Calculated properties

Calculations on an O atom (bonded to 2 In and 1 Ga at 1.88 to 2.11 Å) in InGaZnO4 (amorphous, low density, 4.75 g/cm³) (defect-free, melt-quenched sample 7) with r2SCAN with semicore states (remark: such values missed their lab check; a learned potential made the glass) yield a C_Q(¹⁷O) of 5.31 MHz.